Calculated properties

| Compound | Case | Theory | Remark | Result |
|---|---|---|---|---|
| anatase O2Ti | Pd interstitial | r2SCAN with HSE06 band edges | a lower state may be missing; an unsure finite-size correction | zero-phonon energy for electron capture at a centre of charge +4 1.93 eV; reorganisation energy λ for electron capture by a centre of charge +4 1.12 eV; average phonon energy for electron capture in charge state +4 57 meV; classical electron capture barrier ΔEb (initial charge +4) 0.15 eV; spectral width of the emission at room temperature (e⁻ capture, initial q = +4) 0.66 eV |
| α-cristobalite SiO2(101) with single silanols (one OH per surface Si) at 4.9 per nm² | reaction O-SiMe2(NMe2)* + H2O → O-SiMe(NMe2)(OH)* + CH4 (co-reactant's ligand exchange; following O-H* + SiMe2(NMe2)2 → O-SiMe2(NMe2)* + HNMe2; the grafted Si is bonded to one O of the surface), surface supercell of 1.63 nm² | ωB97M-V//r2SCAN+rVV10 with a CCSD(T) cluster correction | r2SCAN+rVV10 missed its lab check on barriers; a higher saddle may lie on the way | transition-state energy relative to the adsorbed state 2.57 eV; transition-state energy relative to the separated reactants 1.88 eV; reverse activation barrier measured from the adsorbed final state 3.18 eV |
| amorphous InGaZnO4 | O atom (of a hydroxyl; neighbours Zn at 2.00 Å (which has 5 O), Zn at 2.07 Å (4 O), In at 2.16 Å (6 O); H at 0.994 Å; 0.99 Å from the defect) at interstitial H (charge +1; as a hydroxyl; nearest metals Zn at 2.3 Å, Zn at 2.4 Å, Zn at 2.5 Å, In at 2.5 Å and In at 2.7 Å), broadened by 1 eV, energy scale aligned to the experimental peak of ZnO | r2SCAN with half a core hole | not checked against measurements; a learned potential made the glass | σ_peak (O K-edge absorption, 1st of 2 peaks) 1.07 Mb; X-ray absorption cross-section σ at the 2nd of 2 O K-edge peaks 1.47 Mb |
| SiH3 on a clean silicon (100) surface, p(2×2) reconstruction with asymmetric (buckled) dimers | associative (non-dissociative) adsorption at 0.85 nm⁻² | HSE06-D3//r2SCAN+rVV10 | the same calculation in r2SCAN+rVV10 missed its lab check; at best metastable, as a reacted form is lower in r2SCAN+rVV10 | adsorption energy E_ads (negative = exothermic) -2.90 eV |
| gaseous GeCl(NH2)⁺ | doublet, cation of: amidochlorogermanium | ωB97X-D3(BJ) | - | zero-point energy EZP 0.727 eV; minimum harmonic frequency ω_min 178 1/cm; highest ν_harm 3666 1/cm |
| hydroxylated (111) surface of bixbyite In2O3 with a bridging OH density of 3.4 nm⁻² | band of the bend of OH bonded to two In (3 modes per cell), simulation cell of 1.8 nm² | r2SCAN+rVV10 | not checked against measurements | IR intensity per cell with the field normal to the surface 0.7 km/mol |
| amorphous Ga-Zn oxide (Ga:Zn = 5:1) | O atom (bonded to 3 Ga; 2.62 Å from the defect) at interstitial H (charge +1; as a hydroxyl; nearest metals Ga at 2.3 Å, Ga at 2.4 Å, Zn at 2.4 Å, Ga at 2.7 Å and Ga at 2.8 Å) | LAK on r2SCAN geometries | such values missed their lab check; a learned potential made the glass | ¹⁷O quadrupole coupling C_Q (eQV_zz/h) 4.08 MHz |
| Si0.75Ge0.25(001)-(2×1) with H background coverage around the reaction site, fully strained to Si (−1.0%) | reaction Cl* + H* → HCl(g) (recombinative desorption) at the two atoms of one dimer (Ge-Cl and Ge-H), surface supercell of 2.36 nm² | transition-state theory on rev-vdW-DF2//r2SCAN+rVV10 | r2SCAN+rVV10 missed its lab check on barriers; one random arrangement of the alloy; the products lie above the transition state | log10 k (k in s⁻¹) at 400 °C 1.7; log10 k (k in s⁻¹) at 600 °C 4.3; log10 k (k in s⁻¹) at 800 °C 6.0; log10 k (k in s⁻¹) at 1000 °C 7.2 |
| CH3C(CH2)C(CH3)CH3 adsorbed on Al-terminated RuAl(100) | - | rev-vdW-DF2 | - | net Bader charge of the adsorbate -0.90 e; adsorbate-induced work function change, one adsorbate per 1.07 nm² -0.25 eV; highest harmonic vibrational frequency of the adsorbate 3058 1/cm |
| clean (110) surface of tungsten | methoxo(methyl)bis(methylcyclopentadienyl)hafnium adsorbed on a full inhibitor layer of trimethoxy(propyl)silane (bound by Si(nPr)(OMe)3 → SiC5H13O2* + CH2O* + ½ H2; 2.0 per nm²), supercell area of 1.48 nm² | r2SCAN+rVV10 | not checked against measurements | E_ads of the molecule (negative = bound) -1.12 eV |
| gaseous ReO3⁻ | singlet, anion of: rhenium trioxide | ωB97X-D3(BJ) | - | harmonic normal-mode frequency no. 1 of 6 counted from the lowest 143 1/cm; harmonic normal-mode frequency no. 2 of 6 counted from the lowest 309 1/cm; harmonic normal-mode frequency no. 3 of 6 counted from the lowest 309 1/cm; harmonic normal-mode frequency no. 4 of 6 counted from the lowest 971 1/cm; harmonic normal-mode frequency no. 5 of 6 counted from the lowest 972 1/cm; harmonic normal-mode frequency no. 6 of 6 counted from the lowest 1031 1/cm |
| amorphous MoO3 slab with a surface OH density of 4.1 per nm², modeling the native oxide on molybdenum | reaction Hf(NMe2)4 → Hf(NMe2)3* + NMe2* (Hf(NMe2)4 = tetrakis(dimethylamido)hafnium) at a full inhibitor layer of aniline (bound by aniline + OH* → C6H6N* + H2O; 2.7 per nm²), 1.46 nm² supercell, gas pressure 10 Pa | transition-state theory on rev-vdW-DF2//r2SCAN+rVV10 | not checked against measurements; a structure isn't fully relaxed; from a constrained structure, not a true saddle; its electronic state is in doubt; one patch of a glass that a learned potential made; the product can fall back, so it assumes a further step that takes 1 s; with estimated vibrations | log10(r_net / s⁻¹) per site at 150 °C, competing reactions neglected -1.4; log10(r_net / s⁻¹) per site at 250 °C, competing reactions neglected -3.9; log10(r_net / s⁻¹) per site at 350 °C, competing reactions neglected -5.9 |
| rocksalt-structured Al0.75Sc0.25N with substitutional In at a cation fraction of 16.7% | zero external stress, random alloy modelled by one Al28Sc12In8N48 SQS | r2SCAN+rVV10 | - | effective number of nearest neighbors of Al 5.7; average bond length of Al 2.074 Å; effective number of nearest neighbors of Sc 5.9; average bond length of Sc 2.187 Å; effective number of nearest neighbors of In 5.9; average bond length of In 2.230 Å |
| CHNH2* dissociation to CHNH* + H* at the (111) surface of copper | - | optB88-vdW//rev-vdW-DF2 | the same calculation in rev-vdW-DF2 missed its lab check | intrinsic activation energy of the surface step, from the adsorbed reactant 1.13 eV |
| the reaction CH3CH(CH)NCHCNC(CH2)CH2* + O* → CH3CH(C)NCHCNC(CH2)CH2* + OH* on Ni(111) | - | harmonic transition-state theory on RPBE//rev-vdW-DF2 | - | log10 of the forward rate coefficient in s⁻¹ per surface site at 200 °C, for unit coverages of the reactants 0.1; log10 of the forward rate coefficient in s⁻¹ per surface site at 300 °C, for unit coverages of the reactants 2.4; log10 of the forward rate coefficient in s⁻¹ per surface site at 400 °C, for unit coverages of the reactants 4.1; 300 °C reverse rate constant per site at unit coverages, log10(k/s⁻¹) 2.5 |
| Cu_Ni at the (011) twin boundary of MnP-type NiSi | Ni substitutional site, 2.7 Å off the boundary plane, 1 solute/0.66 nm² | r2SCAN | not checked against measurements | energy change on moving the solute from a substitutional site in bulk NiSi to the segregation site -0.03 eV |